Calculated properties

Within r2SCAN+rVV10, hexagonal MoN(11-20) deposited on hexagonal InGaO3(0001) (remark: this method failed a lab check: work of separation) is found to have a work of separation (WoS) of 2.27 J m⁻².